{"formula": "NbHfS4", "case": "2D slab, in-plane εxx = εyy = -2%", "xc": "DFT (PBEsol)", "DOS within ~0.2 eV of EF [states/eV per atom]": 0.338}
{"formula": "WVGe2Si2", "sg": "#123", "xc": "DFT-LDA", "DOS within ~0.2 eV of EF [states/eV per atom]": 0.353}
{"formula": "SrTiI2", "sg": "P-3m1", "xc": "DFT (PBEsol)", "DOS within ~0.2 eV of EF [states/eV per atom]": 0.843, "average electron speed at the Fermi level [10⁵ m/s]": 2.201}
{"formula": "ScCu2", "sg": "I4/mmm", "xc": "DFT-LDA", "DOS within ~0.2 eV of EF [states/eV per atom]": 0.393, "average electron speed at the Fermi level [10⁵ m/s]": 4.972}
{"formula": "CrTaN2", "sg": "#123", "xc": "DFT (r2SCAN)", "DOS within ~0.2 eV of EF [states/eV per atom]": 0.361, "average electron speed at the Fermi level [10⁵ m/s]": 6.934, "spin polarisation in the vicinity of the Fermi level [%]": 22.99, "maximum atom-resolved spin moment [μB]": 2.801}
{"formula": "MoW2Nb2", "sg": "#8", "case": "-1.5% (001) biaxial strain", "xc": "TPSS", "DOS within ~0.2 eV of EF [states/eV per atom]": 0.513}
{"formula": "KMn2As2", "sg": "I4/mmm", "xc": "DFT (PBE)", "remark": "not the ground state", "DOS within ~0.2 eV of EF [states/eV per atom]": 0.650, "spin polarisation in the vicinity of the Fermi level [%]": -55.52, "maximum atom-resolved spin moment [μB]": 1.959}
{"formula": "Co5Re3", "sg": "#25", "case": "-2.4% (010) biaxial strain", "xc": "DFT (PBEsol)", "DOS within ~0.2 eV of EF [states/eV per atom]": 1.040, "spin polarisation in the vicinity of the Fermi level [%]": -22.98, "maximum atom-resolved spin moment [μB]": 1.249, "mean in-plane normal stress in the tension-positive convention [GPa]": -15.90}
{"formula": "Fe3Co2Ni", "sg": "P-3m1", "xc": "DFT (PBEsol)", "DOS within ~0.2 eV of EF [states/eV per atom]": 1.242, "spin polarisation in the vicinity of the Fermi level [%]": -74.86, "maximum atom-resolved spin moment [μB]": 2.787}
{"formula": "FeCu3Si4", "sg": "#146", "xc": "DFT (PBE)", "DOS within ~0.2 eV of EF [states/eV per atom]": 0.445}
{"formula": "Nb2TaTiN4", "sg": "#123", "xc": "optB86b-vdW", "DOS within ~0.2 eV of EF [states/eV per atom]": 0.477}
{"formula": "AlBNSb", "sg": "#156", "xc": "DFT-LDA", "DOS within ~0.2 eV of EF [states/eV per atom]": 0.105}
{"formula": "NbH5", "sg": "#87", "xc": "optB88-vdW", "DOS within ~0.2 eV of EF [states/eV per atom]": 0.309}
{"formula": "Co4FeCrGe2", "sg": "#166", "case": "fixed CrFeRh4Ge2 cell", "xc": "DFT (PBEsol)", "remark": "doubtful", "DOS within ~0.2 eV of EF [states/eV per atom]": 0.398, "spin polarisation in the vicinity of the Fermi level [%]": 87.29}
{"formula": "HfPbO2", "sg": "#160", "xc": "DFT (PBE)", "DOS within ~0.2 eV of EF [states/eV per atom]": 0.352, "average electron speed at the Fermi level [10⁵ m/s]": 5.908}
{"formula": "Sn2CGe", "sg": "P3m1", "case": "at 8 GPa", "xc": "DFT (r2SCAN)", "DOS within ~0.2 eV of EF [states/eV per atom]": 0.211}